Calculations on the point defect Te_O in B4 ZnO (charge +1, spin 1/2, about C1 symmetry, nucleus: Zn with 3 O at 1.93 to 1.94 Å and 1 Te at 2.53 Å, 2.53 Å from the atom with the most spin) with HSE06 (remark: the isotropic part lacks core polarization) yield a ⁶⁷Zn principal hyperfine coupling constant (smallest in magnitude) of -3.08 MHz, a ⁶⁷Zn principal hyperfine coupling constant (intermediate in magnitude) of -11.4 MHz and a ⁶⁷Zn A-tensor principal value (largest by magnitude) of -13.1 MHz.

With HSE06, we obtain for the point defect Re_Ga in InGaZnO4 (space group P2/m, No. 10) (Ga and Zn ordered in rows, charge +2, spin 1, about Cs symmetry, nucleus: Zn with 4 O at 1.93 to 2.07 Å, 3.29 Å from the atom with the most spin, mean of 2 alike) (remark: the isotropic part lacks core polarization) a ⁶⁷Zn principal hyperfine coupling constant (smallest in magnitude) of 4.93 MHz, a ⁶⁷Zn principal hyperfine coupling constant (intermediate in magnitude) of 5.05 MHz and a ⁶⁷Zn A-tensor principal value (largest by magnitude) of 5.74 MHz.

Calculations on the (F_N–Zn_Ga) defect complex in hexagonal GaN (charge 0, spin 1/2, about C1 symmetry, nucleus: Zn with 3 N at 1.96 to 1.98 Å and 1 F at 2.20 Å, part of the defect, 3.43 Å from the atom with the most spin) with HSE06 (remark: this charge is never the stable one; the isotropic part lacks core polarization) yield a ⁶⁷Zn principal hyperfine coupling constant (smallest in magnitude) of 1.07 MHz, a ⁶⁷Zn principal hyperfine coupling constant (intermediate in magnitude) of 1.25 MHz and a ⁶⁷Zn A-tensor principal value (largest by magnitude) of 5.16 MHz.